DFT results

compound & symmetry & case & theory & remark & highest zone-center phonon [cm⁻¹] \\
\hline
δ′-NbN & P63/mmc & -2% biaxial strain in the (0001) plane & PBE & without LO-TO splitting & 654 \\
NbSiC2 & P3m1 & - & r2SCAN & without LO-TO splitting & 725 \\